zirconium(IV) selenide (P6_3/mmc)
functional: r²SCAN+rVV10
formation energy: -1.48 eV/atom

La6Pt4Sn (Cmcm)
functional: r2SCAN meta-GGA
magnetisation: 0.020 T
spin polarisation at Fermi level: 14 %

ErCuW2O8 (P-1)
functional: r2SCAN meta-GGA
formation energy: -2.47 eV/atom

Ba2ScAlTe5 (Cmc2_1)
functional: r²SCAN + spin-orbit coupling
valence spin splitting: 0.00 meV
conduction spin splitting: 0.00 meV
conduction spin splitting coefficient α: 0.05 eV Å